crystal	space group	system	theory	remark	formation energy [eV]
Ti3Ta4NbC4	P3m1	neutral Nb vacancy, 48-atom cell, from the pure elements	PET-OMAD-S (machine-learned potential)	-	4.4
TiWB2	Amm2	neutral Ti-on-W antisite, 28-atom cell, from the pure elements	r2SCAN meta-GGA	-	-0.7
ScRhCu4	F-43m	neutral antisite Sc on the Rh sublattice (ScRh), 24-atom supercell, elemental reference states	rev-vdW-DF2	doubtful: it includes the strain energy of another functional's geometry	0.2
Sc4Pd2CuIn	R-3m	neutral In-on-Pd antisite, 32-atom cell, from the pure elements	r2SCAN+SOC	-	0.8
KBa2TlI6	R3	neutral Ba vacancy (site 1 of 2), 30-atom cell, from the pure elements	BEEF-vdW	doubtful: it includes the strain energy of another functional's geometry	7.0
ordered Sn0.0625Ge0.5625Si0.375	R3m	neutral antisite Sn on the Si sublattice (SnSi) (site 5 of 6), 48-atom supercell, elemental reference states	r2SCAN meta-GGA	-	0.2
ScCuIn	P6_3/mmc	neutral interstitial Sc (Sc_i), 36-atom supercell, elemental reference states	MACE-MPA-0 (machine-learned potential)	-	1.4
ZrRuAu2	P4/mmm	neutral Zr-on-Ru antisite, 32-atom cell, from the pure elements	WC	doubtful: it includes the strain energy of another functional's geometry	0.5